DFT results

MnBi2Te4, two-dimensional structure by DFT (PBEsol) -> maximum atom-resolved spin moment 4.049 μ_B
Cd3Mn3B4O12 in R3 by PBE+U -> maximum atom-resolved spin moment 4.610 μ_B
CrSnF6 in R-3, lattice fixed to that of CuSnF6 by DFT (PBEsol) (remark: doubtful) -> maximum atom-resolved spin moment 2.816 μ_B
CsRb2Ni2F7 in I4/mmm by PBE+U -> maximum atom-resolved spin moment 1.830 μ_B
CuFeAsO4 in Pnma by DFT (r2SCAN) -> maximum atom-resolved spin moment 3.640 μ_B
Li2Cr3TeO8 in R-3m, (10-10) in-plane biaxial strain of +2.25%, no out-of-plane cell relaxation by mBJ -> maximum atom-resolved spin moment 2.699 μ_B
YBiCr2O6 in R3 by WC -> maximum atom-resolved spin moment 2.819 μ_B
Li4RuCo3O8 in R-3m by PBE+U -> maximum atom-resolved spin moment 2.630 μ_B